WC predicts that monoclinic Au$_3$AgCu$_2$Sn$_2$ in Pm, monoclinic has a density of states N(E) averaged over approximately E$_F$ ± 0.4 eV of 0.271 states/eV per atom. DFT (PBEsol) gives a neutral C vacancy (site 1 of 2) in Ge2SiC in Cm (32-atom cell) a density of states N(E) averaged over approximately E$_F$ ± 0.4 eV of 0.192 states/eV per atom.